DFT results

Crystal, Symmetry, System, Method, Remark, Result
hexagonal CoWN2, "P63/mmc, no. 194", -, DFT (r2SCAN), -, net magnetic moment 0.00 μB per atom
orthorhombic NpTa3B4O16, "C222, no. 21", -, DFT (r2SCAN), -, formation energy -2.89 eV per atom
chalcopyrite ZnGeSb2, -, -, r2SCAN+rVV10, -, lattice thermal conductivity along a at 300 K by the Boltzmann equation in r2SCAN 16.93 W/(m K); lattice thermal conductivity along b at 300 K by the Boltzmann equation in r2SCAN 16.93 W/(m K); lattice thermal conductivity along c at 300 K by the Boltzmann equation in r2SCAN 16.29 W/(m K); free path beyond which half of the heat is carried at 300 K by the Boltzmann equation in r2SCAN 235.9 nm; mean lattice thermal conductivity with one isotope of each element at 300 K by the Boltzmann equation in r2SCAN 17.13 W/(m K); share of the heat-carrying phonons' scattering that is by four-phonon collisions at 300 K by the Boltzmann equation in r2SCAN 14.3 %
triclinic CuMnF6, "P-1, no. 2", temperature: 300, Boltzmann equation in the hybrid HSE06, without scattering by spins, mean lattice thermal conductivity at 300 K by the Boltzmann equation in HSE06 3.45 W/(m K); lattice thermal conductivity in HSE06 at 300 K in the worst direction 2.24 W/(m K); ratio of the lattice thermal conductivity in HSE06 at 300 K in the best direction to that in the worst 2
rhombohedral BeW6O12, "R3, no. 146", -, DFT (PBEsol), -, volume 12.1 Å³ per atom
rhombohedral SrMnO2, "R-3m, no. 166", -, r2SCAN+U, -, formation energy -2.41 eV per atom
monoclinic Sc4Ge2O4Te(100) surface, "C2/c, no. 15", -, DFT (r2SCAN), -, work function 5.76 eV
orthorhombic ruthenium diboride, -, spin-orbit: if heavy, anisotropic Eliashberg theory in r2SCAN, -, "superconducting temperature by anisotropic Eliashberg theory in r2SCAN, with any correction for spin-orbit coupling 1.1 K"